Simulation summary

We ran r2SCAN meta-GGA on Na2TeF6 (space group P312) and found that its median energy of optical excitations is 8.524 eV. We ran r2SCAN meta-GGA on Rb2PbCd2Se4 (space group C2/m) and found that its median energy of optical excitations is 4.772 eV.